Task: estimate the RPBE result for diffusion of the Co vacancy along the Σ11 (113)[1-10] symmetric tilt grain boundary in fluorite CoSi2 (remark: not checked against measurements).
Answer: segregation energy of the defect from the CoSi2 lattice interior (negative = trapped at the boundary) -1.50 eV

Task: estimate the GGA-PBEsol result for the S-O pair (S_Ge–O_i) in diamond-cubic germanium (Fd-3m) (at the measured lattice, charge +1, Cs symmetry, local vibrational mode: the 2nd highest of 3) (remark: the cell may be too small).
Answer: harmonic wavenumber for a supercell of 64 lattice sites with single-k-point sampling 432 1/cm

Task: estimate the rev-vdW-DF2 result for one Rh atom replacing one Si atom 5.1 Å under the Si-terminated (011) face of PtSi (b < a < c setting).
Answer: z(Rh) − z(top atoms of clean surface) -5.06 angstrom, Δr(Rh) relative to the lattice site 0.32 angstrom, Rh–Si nearest-neighbour distance 2.35 angstrom, Rh–Pt nearest-neighbour distance 2.66 angstrom, net Bader charge of Rh -0.45 e and maximum host-atom displacement 0.53 angstrom

Q: What does HISS give for substitutional Hf_Si near the interface of HfO2 with an Si(001) substrate (0.4 Å into the amorphous HfO2 from interface 2, the lower (001) face of Si against HfO2, at a site bonded to 2 O + 2 Si, Fermi level at the VBM of Si, against hcp Hf and Si) (remark: one site in one model; includes a wider rearrangement of the stack; not converged with the cell's size; a hybrid's energy for a metal is a doubtful reference; not checked against measurements)?
A: The formation energy for a defect charge of +2 is -0.91 eV.

Q: What does HSE give for the Ga-vacancy pair (Ga_In–V_In) in c-indium oxide (at In sites with 6 O neighbors (average 2.19 Å) and 6 O neighbors (average 2.19 Å), spin moment 1 μB in the -2 charge state and 0 μB in the -3 charge state, with the -3 charge state in a metastable structure) (remark: one charge is never the lowest (negative U); the host also self-traps holes; such energies were too low in their lab check)?
A: The vertical emission energy for radiative hole capture at charge state -3 is 1.04 eV.

Task: estimate the harmonic transition-state theory on rev-vdW-DF2 result for dissociation of adsorbed cyclo[C(CH2O)CHCHCHCH] into cyclo[C(CHO)CHCHCHCH]* and H* on Rh(100) (remark: this method missed its lab check on barriers).
Answer: log10(kf/s⁻¹) at 200 °C 7.1, log10(kf/s⁻¹) at 300 °C 8.3, log10(kf/s⁻¹) at 400 °C 9.1 and log10 of the reverse rate constant in s⁻¹ at 300 °C, per site at unit coverages 4.5

Task: estimate the r²SCAN on r²SCAN+rVV10 geometries result for an O atom (bonded to C, and to La of the surface; accepting an H bond from O) of intact adsorbed acetylacetone (enol) on La2O3(0001) (hexagonal phase, clean surface) (surface coverage 0.83 nm⁻²) (remark: at best metastable, as a reacted form is lower).
Answer: ground-state QTAIM charge of O -1.27 e

Task: estimate the rev-vdW-DF2//r²SCAN+rVV10 result for the reaction GaCl(g) + H* → GaHCl* (insertion in a surface bond) at a surface N atom on GaN(000-1) with adsorbed H (H coverage of 3/4 monolayer, surface supercell of 1.05 nm²) (remark: not checked against measurements).
Answer: surface reaction barrier from the adsorbed reactant, E_act 1.81 eV, relative energy of the transition state (zero = separated reactants) 0.50 eV and reverse barrier 1.07 eV

Q: What does GGA-PBEsol give for the band of the Si-O stretch of OH bonded to Si (mixed with the motion of the slab's own bonds; bend of OH bonded to Si; 6 modes per cell) at the reacting site after the step O-SiMe3* + WF6 → O-WF5* + SiMe3F (earlier: SiMe3(NMe2) binds at O-H and loses NMe2 as HNMe2) on OH-terminated α-cristobalite SiO2(101) with 4.9 single Si-OH groups per nm² (1.6 nm² surface cell) (remark: not checked against measurements; the product may have lower forms; rough, from few k-points)?
A: The IIR per cell (in-plane, x + y) is 370 km/mol.

Q: What does HSE06 ΔSCF on r²SCAN+rVV10 geometries give for a C atom (bonded to 2 H, and to O and Al of the surface) of intact adsorbed CH2 on bare (0001) surface of α-Al2O3 (surface coverage 0.73 nm⁻²) (remark: not checked against measurements)?
A: The C 1s chemical shift referenced to the carbon atom bonded to 4 H in the free CH4 molecule is -1.04 eV.

Task: estimate the r²SCAN result for substitutional Ge on the Al sublattice at the Σ5 (310)/[001] STGB in θ-CuAl2 (0.91 nm² per solute atom) (remark: not checked against measurements).
Answer: change in Griffith work of interfacial separation per solute atom (Rice-Wang, negative if embrittling), solute at the energetically preferred site on either fracture surface -0.59 eV, ΔW_sep (solute at its lowest-energy fracture-surface site) -0.10 J m⁻² and surface segregation energy from a substitutional site in bulk CuAl2, solute at its most stable site on either fracture surface (negative if bound) -0.76 eV

Q: What does RPBE on rescaled r²SCAN geometries give for one C atom captured by the Ti monovacancy in TiB2 (titanium diboride) (P6/mmm) (remark: not checked against measurements)?
A: The log₁₀ cv for 50% C trapping at 100 °C (cv in vacancies per host atom) is -48.0, the log₁₀ cv for 50% C trapping at 400 °C (cv in vacancies per host atom) is -27.0 and the log₁₀ cv for 50% C trapping at 800 °C (cv in vacancies per host atom) is -17.2.

Task: estimate the r²SCAN result for an O atom (neighbours Ga at 1.82 Å (which has 4 O), Ga at 1.85 Å (4 O), In at 2.16 Å (6 O); 3.89 Å from the defect) at an O vacancy (charge +2; the missing O was bonded to 1 In and 2 Ga; nearest metals Ga at 2.1 Å, Ga at 2.2 Å, In at 2.9 Å, In at 3.3 Å and Ga at 3.4 Å) in a-InGaO (In:Ga = 1:2) (remark: such values missed their lab check; a learned potential made the glass).
Answer: ¹⁷O QCC (C_Q) 5.98 MHz and quadrupolar asymmetry parameter ηQ 0.32

Task: estimate the binary-encounter-Bethe (BEB) theory on Hartree-Fock orbitals with an ωB97M-V threshold result for gaseous SiH(OMe)3 (name: trimethoxysilane) (remark: not checked against measurements).
Answer: k_ion (Maxwellian electrons, kBT = 2 eV) 1.5e-16 m³/s and k_ion (Maxwellian electrons, kBT = 3 eV) 1.6e-15 m³/s

Task: estimate the r²SCAN ΔSCF on r²SCAN+rVV10 geometries result for a surface Hf atom (bonded to 6 O, and to O of the adsorbate; 1.2 Å below the adsorbate-free surface's top heavy atom) beside intact adsorbed CO2 on clean monoclinic HfO2(001) slab (surface coverage 0.95 nm⁻²) (remark: its lab check passed, but had no case like this; the surface is metastable, as it has a lower form; its calibration, in a metal, may not carry over; less sure for a transition metal in a compound).
Answer: EB(Hf 4f7/2) (adsorbate-free surface E_vac = 0, calibrated to one experimental line) 22.44 eV

Task: estimate the LC-ωPBE-D3(BJ)/SMD//B3LYP-D4 result for the aqueous reaction S(O)2(OH)(OOH) + [SiH2(OH)(BH3)]⁻ → H2SO4 + [SiH2(OH)(OBH3)]⁻ (undissociated molecules at 1 mol/L in pure water, no explicit solvent) (remark: checked against only a few measurements).
Answer: G(products) − G(reactants) at 25 °C -494.6 kJ mol⁻¹

Q: What does PBE0-D3(BJ)//ωB97X-D3(BJ) give for the gas-phase silylation Hf(N(CH3)2)3Cp + SiH4 → Hf(N(CH3)2)2(SiH3)Cp + HN(CH3)2 (remark: not checked against measurements)?
A: The enthalpy barrier at 298 K with respect to the free reactants on the singlet potential energy surface is 99.1 kJ mol⁻¹.

Task: estimate the r²SCAN result for an In atom (bonded to 5 O; 3.88 Å from the defect) at interstitial H (charge -1; as H on metal; nearest metals Zn at 1.8 Å, In at 1.9 Å, Ga at 2.6 Å, Ga at 3.0 Å and In at 3.0 Å) in amorphous multicomponent oxide with In, Ga and Zn cations in a mole ratio of 3:2:1 (remark: such values missed their lab check, which had only other elements; a learned potential made the glass; usually not the lowest form at this charge).
Answer: quadrupole coupling constant C_Q of ¹¹⁵In -131 MHz and quadrupolar asymmetry parameter ηQ 0.59

Task: estimate the ωB97X-D3(BJ) result for the transition state for the gas-phase protolysis reaction Ti(CH3O)F3 + CH3OH → Ti(CH3O)2F2 + HF (singlet-state reaction).
Answer: bond-forming H···F distance 1.13 angstrom and Mayer bond order of the developing hydrogen–fluorine bond 0.52

Task: estimate the DD-PBE0 on HSE06 geometries result for the N-vacancy pair (N_O–V_Y) in cubic yttrium oxide (Ia-3) (0 charge state, total spin 1, Y site with 6 bonds to O averaging 2.28 Å, approximate point group C1) (remark: such values missed their lab check; not corrected for spin contamination).
Answer: DSS 38030 MHz and unsigned ZFS E value (electron spin dipolar term only) 212 MHz

Task: estimate the binary-encounter-Bethe (BEB) theory on G0W0 levels//ωB97X-D3(BJ) result for gaseous Al(vinyl)Cl2 (name: dichloro(vinyl)aluminium) (remark: not checked against measurements).
Answer: σ_ion (total, electron impact, 100 eV) 13.8 Å², σ_ion (total, electron impact, 200 eV) 10.6 Å², σ_ion (total, electron impact, 500 eV) 6.04 Å² and σ_ion (total, electron impact, 1000 eV) 3.61 Å²

Task: estimate the rev-vdW-DF2 result for the formation of Mo(NH3)(CO)5* and CO* from Mo(NH3)(CO)6* on the Mo/N-terminated (001) facet of β-phase Mo2N (remark: this method puts whole depositions too far uphill).
Answer: reaction energy E_rxn, non-interacting separate adsorbates -2.57 eV

Q: What does PBEsol on rescaled r²SCAN geometries give for one I atom captured by the N monovacancy in Ti2N (dititanium nitride) (P42/mnm) (I with 8 Ti and 3 N neighbours, host Ti off its lattice sites, vacancy formation included, μ_I from I2 gas, μ_N from elemental N) (remark: not checked against measurements)?
A: The energy of solution ΔE_sol (ZPE not included) is 9.65 eV and the ZPE-corrected solution energy (ZPE from r2SCAN) is 9.68 eV.

Task: estimate the PBEsol on r²SCAN geometries result for the recoil ejection of N from the surface of N/Cu(111) at a coverage of 1.5 atoms/nm² (outward normal impulse on an outermost nitrogen atom bound to the surface via 3 copper neighbors, 0.66 nm² simulation cell at 0 K) (remark: the same calculation in r2SCAN missed its lab check on differences between elements' cohesive energies).
Answer: neutral N removal energy at frozen geometry 4.36 eV

Q: What does HSE give for the Si-Si pair (Si_Hf–Si_Hf) in hafnon (hafnium silicate) (lowest-energy structure taken separately for each charge) (remark: the supercell may bias an open shell's anisotropy; not checked against measurements)?
A: The lowest eigenvalue of the elastic dipole tensor in charge state +1, with the Fermi level at the VBM (positive for lattice expansion) is 8.4 eV, the middle eigenvalue of the elastic dipole tensor, charge state +1, EF at the valence band maximum (positive for lattice expansion) is 14.6 eV and the largest elastic dipole eigenvalue at charge +1, Fermi energy at the valence-band maximum (positive if the lattice expands) is 25.9 eV.

Q: What does r²SCAN give for an extra F atom in amorphous Ti42Si8N50 (mean over cells, at the most stable site) (remark: a most stable site has a host atom moved to another place, and a lower one may have been missed; a learned potential made the glass)?
A: The first-shell coordination number of F is 3.

Task: estimate the harmonic transition-state theory on rev-vdW-DF2 result for the reaction CH3CH2OH* → CH3CHOH* + H* on Ir(111) precovered with 2.5 Me-amd per nm² (1.61 nm² cell, Me-amd: N,N'-dimethylacetamidinate) (remark: this method missed its lab check on clean surfaces' barriers).
Answer: log10(kf/s⁻¹) at 200 °C 5.0, log10(kf/s⁻¹) at 300 °C 6.3, log10(kf/s⁻¹) at 400 °C 7.3 and log10 of the reverse rate constant in s⁻¹ at 300 °C, per site at unit coverages 6.2

Task: estimate the GGA-PBEsol result for chemical (antisite) disorder in MoSi2 (molybdenum disilicide) (I4/mmm) (degree of long-range order 0.50 on a scale from 0 (random) to 1 (ordered), ferromagnetic initial guess) (remark: run without spin, though such a defect may be magnetic; the lattice partly rebuilt itself on relaxing; a cell changed shape, which a film might not allow; relaxed without spin).
Answer: estimated relative weight of Mo states in the Fermi-level PDOS 82 % and estimated relative weight of Si states in the Fermi-level PDOS 18 %

Q: What does TASK give for Zr on Si's site near the interface of Hf0.5Zr0.5O2/SiO2 on Si(001) (0.8 Å inside a-SiO2, from interface 3, the second interface of SiO2 with Hf0.5Zr0.5O2, at a 4-fold O-coordinated site) (remark: one site in one model; shallow levels aren't counted)?
A: The q for all EF within the Si band gap is 0.00 e.

Task: estimate the r²SCAN+rVV10 result for a bilayer of GaSe-type GaInS2 (S-Ga-In-S from the bottom) on SnS2 in AbC BccB stacking (stacking sequence read from the bottom up, capital letters denote anions, lattice-matched by strain) (remark: not checked against measurements).
Answer: energy relative to AbC AbbA stacking -1.66 meV per unit cell, interlayer distance between facing atomic planes 3.107 angstrom, change in electrostatic potential from the bottom vacuum to the top vacuum -393.9 mV, interlayer shear mode (SM) frequency for rigid layers 17.1 1/cm, interlayer breathing frequency ωLB in the rigid-layer model 31.0 1/cm and electron transfer from the bottom layer to the top layer -1.68 ×10¹² cm⁻²

Q: What does binary-encounter-Bethe (BEB) theory on Hartree-Fock orbitals with an ωB97M-V threshold give for gaseous CrO2 (name: chromium dioxide) (remark: not checked against measurements; its ionization threshold is unsure)?
A: The k_ion (Maxwellian electrons, kBT = 2 eV) is 7.9e-17 m³/s, the k_ion (Maxwellian electrons, kBT = 3 eV) is 7.5e-16 m³/s, the k_ion (Maxwellian electrons, kBT = 5 eV) is 5.6e-15 m³/s and the k_ion (Maxwellian electrons, kBT = 10 eV) is 3.3e-14 m³/s.

Q: What does HSE06-D3(BJ)//r²SCAN+rVV10 give for the reaction Zn* + F* + HCl(g) → ZnCl* + HF(g) at a top Zn atom (originally bonded to 5 F) on ZnF2(101) (1.32 nm² supercell) (remark: not checked against measurements)?
A: The energy of reaction for ligand uptake is -0.50 eV.